Simulation summary

At the DFT (PBEsol) level, a (001)-oriented bct Sn surface (I4/mmm, #139) (21.9 Å film) shows a mean distance to the nearest neighbour of 3.177 Å, a distance between the film's outermost nuclei of 19.77 Å and a shortest distance between two atoms of 3.103 Å.

At the DFT (PBEsol) level, the (101) surface of Au-Al compound Au8Al (I4/mmm, #139) (14.4 Å film) shows a mean distance to the nearest neighbour of 2.741 Å, a distance between the film's outermost nuclei of 12.99 Å and a shortest distance between two atoms of 2.608 Å.

At the DFT (r2SCAN) level, the (100) surface of Ag-Al compound AgAl (P4/mmm, #123) (4.3 Å film) shows a mean distance to the nearest neighbour of 2.785 Å, a distance between the film's outermost nuclei of 2.783 Å and a shortest distance between two atoms of 2.771 Å.

At the DFT (r2SCAN) level, the (11-20) surface of rubidium sodium gold antimonide Rb3Na2AuSb2 (R-3m, #166) (11.5 Å film) shows a mean distance to the nearest neighbour of 3.053 Å, a distance between the film's outermost nuclei of 9.197 Å and a shortest distance between two atoms of 2.667 Å.

At the DFT (r2SCAN) level, a (10-10)-oriented AlIn2PAs2 surface (P-3m1, #164) (13.4 Å film) shows a mean distance to the nearest neighbour of 2.585 Å, a distance between the film's outermost nuclei of 13.55 Å and a shortest distance between two atoms of 2.434 Å.

At the DFT (r2SCAN) level, the (10-10) surface of Sc-Pd-Cu-In compound Sc4Pd2CuIn (R-3m, #166) (5.4 Å film) shows a mean distance to the nearest neighbour of 2.667 Å, a distance between the film's outermost nuclei of 4.622 Å and a shortest distance between two atoms of 2.547 Å.

At the DFT (PBEsol) level, the (001) surface of PuTe2 (P4/nmm) (8.7 Å film) shows a mean distance to the nearest neighbour of 3.164 Å, a distance between the film's outermost nuclei of 6.437 Å and a shortest distance between two atoms of 3.086 Å.

According to DFT (r2SCAN), a (311)-oriented body-centered cubic Au surface (12.2 Å film) has a mean distance to the nearest neighbour of 2.782 Å, a distance between the film's outermost nuclei of 9.766 Å and a shortest distance between two atoms of 2.781 Å.

According to hybrid DFT (HSE06), the (001) surface of calcium cadmium oxide Ca2CdO3 (Immm, #71) (15.0 Å film) has a mean distance to the nearest neighbour of 2.313 Å, a distance between the film's outermost nuclei of 13.21 Å and a shortest distance between two atoms of 2.241 Å.

According to DFT (r2SCAN), the (10-10) surface of Cu-Sn compound Cu3Sn (P63/mmc, #194) (4.8 Å film) has a mean distance to the nearest neighbour of 2.517 Å, a distance between the film's outermost nuclei of 3.130 Å and a shortest distance between two atoms of 2.464 Å.

According to DFT (PBEsol), a (110)-oriented film of Nb-Rh-Al compound NbRh2Al (about 8 Å thick, with Ga for the outermost Al) has a mean distance to the nearest neighbour of 2.578 Å, a height between the outermost atoms of 6.574 Å and a distance from a replaced site to the nearest atom of the rest of the film of 2.607 Å.

According to hybrid DFT (HSE06), the (100) surface of calcium zinc oxide Ca2ZnO3 (Immm, #71) (9.7 Å film) has a mean distance to the nearest neighbour of 2.067 Å, a distance between the film's outermost nuclei of 8.547 Å and a shortest distance between two atoms of 1.886 Å.

According to DFT (r2SCAN), the (100) surface of Ru-In compound RuIn3 (Pnma, #62) (10.9 Å film) has a mean distance to the nearest neighbour of 2.684 Å, a distance between the film's outermost nuclei of 9.875 Å and a shortest distance between two atoms of 2.622 Å.

At the hybrid DFT (HSE06) level, the (311) surface of MoO2 (Fm-3m) (8.9 Å film) shows a mean distance to the nearest neighbour of 1.987 Å, a distance between the film's outermost nuclei of 8.006 Å and a shortest distance between two atoms of 1.821 Å.

According to DFT (r2SCAN), the (001) surface of NiWO4 (P21/c) (5.0 Å film) has a mean distance to the nearest neighbour of 1.831 Å, a distance between the film's outermost nuclei of 4.171 Å and a shortest distance between two atoms of 1.779 Å.

At the DFT (r2SCAN) level, the (11-20) surface of silver bromide AgBr3 (R-3m, #166) (12.5 Å film) shows a mean distance to the nearest neighbour of 2.622 Å, a distance between the film's outermost nuclei of 10.81 Å and a shortest distance between two atoms of 2.556 Å.

At the DFT (r2SCAN) level, a (100)-oriented Sc4AsTe3 surface (I4/mmm, #139) (11.4 Å film) shows a mean distance to the nearest neighbour of 2.777 Å, a distance between the film's outermost nuclei of 9.411 Å and a shortest distance between two atoms of 2.618 Å.

According to DFT (r2SCAN), a (110)-oriented IrRb2O2F4 surface (C2/m, #12) (5.2 Å film) has a mean distance to the nearest neighbour of 2.104 Å, a distance between the film's outermost nuclei of 3.232 Å and a shortest distance between two atoms of 1.782 Å.

According to DFT (r2SCAN), the (001) surface of strontium palladium silicide SrPdSi (P213, #198) (6.5 Å film) has a mean distance to the nearest neighbour of 2.557 Å, a distance between the film's outermost nuclei of 5.073 Å and a shortest distance between two atoms of 2.285 Å.

According to DFT (PBEsol), the (010) surface of Ru-Co-Ni compound Ru3CoNi2 (Cm, #8) (7.8 Å film) has a mean distance to the nearest neighbour of 2.444 Å, a distance between the film's outermost nuclei of 6.299 Å and a shortest distance between two atoms of 2.401 Å.

At the DFT (r2SCAN) level, the (010) surface of Sc6SiSe3S2 (C2/m) (11.2 Å film) shows a mean distance to the nearest neighbour of 2.608 Å, a distance between the film's outermost nuclei of 9.785 Å and a shortest distance between two atoms of 2.508 Å.

At the DFT (r2SCAN) level, the (010) surface of Ta-Pt compound TaPt5 (Cmmm, #65) (11.8 Å film) shows a mean distance to the nearest neighbour of 2.711 Å, a distance between the film's outermost nuclei of 9.619 Å and a shortest distance between two atoms of 2.681 Å.

At the DFT (r2SCAN) level, the (10-10) surface of Sr-Ag-Sn compound Sr2Ag6Sn (P-3m1, #164) (10.3 Å film) shows a mean distance to the nearest neighbour of 2.890 Å, a distance between the film's outermost nuclei of 8.837 Å and a shortest distance between two atoms of 2.748 Å.

At the DFT (r2SCAN) level, the (100) surface of TiNi2Al5 (I4/mmm) (7.8 Å film) shows a mean distance to the nearest neighbour of 2.465 Å, a distance between the film's outermost nuclei of 6.051 Å and a shortest distance between two atoms of 2.320 Å.